With PBEsol, we obtain for Na2Sb2Te3Se (space group Pm) (remark: doubtful) a directional harmonic mean hole mass ⟨1/m_h*⟩⁻¹ of 0.506 mₑ.
Calculations on the (100) surface plane of GaAl4As5 (space group Imm2) (8.0 Å slab) with rSCAN (remark: doubtful: it includes the strain energy of another functional's geometry) yield a surface energy of 0.8 J/m².